Calculated properties

Co$_2$Pd$_4$Ni$_5$ (C2/m) | r²SCAN | magnetization M 0.83 μB/atom
Mn$_3$Fe$_2$Co, thin film exposing the (010) face, approximately 8 Å thick, indexed in the unit cell of the ordered structure | PBEsol (remark: doubtful) | magnetization M 1.54 μB/atom
Ti5MnIr6 (P2/m), (001) surface, 13.2 Å film | PBEsol (remark: not the ground state) | magnetization M 0.27 μB/atom
FeRh$_2$Ge (I4/mmm) | HSE06 | magnetization M 1.06 μB/atom; vs lab value: FeRh2Ge (phase not stated): saturation moment per atom = 0.547 μB (77 K, in 3 kOe)
CoPdNi$_4$ (P4mm) | LDA | magnetization M 0.73 μB/atom
Fe$_6$CoPt$_2$Ni (P4mm), (110) surface plane, d$_{slab}$ = 3.8 Å | PBEsol | magnetization M 2.05 μB/atom
CrMoAg$_6$S$_8$ (Amm2) | HSE06 | magnetization M 0.12 μB/atom
Ca$_2$MnO$_4$ (Pbam) | r²SCAN | magnetization M 0.43 μB/atom